Calculated properties

Y6Zn5Al (space group Cmmm) / HSE12s / density of states N(E) averaged over approximately EF ± 0.4 eV 0.642 states/eV per atom
Sr₂Ir₃CuGa₄ (space group #115), neutral interstitial H atom (Hᵢ), 30-atom cell / r2SCAN+SOC / density of states N(E) averaged over approximately EF ± 0.4 eV 0.436 states/eV per atom
Ca2PtAl3 (space group R-3m) / DFT-PBEsol / density of states N(E) averaged over approximately EF ± 0.4 eV 0.464 states/eV per atom
Rh8PbGe5Si2 (space group P1), close pair / DFT-r2SCAN / density of states N(E) averaged over approximately EF ± 0.4 eV 0.363 states/eV per atom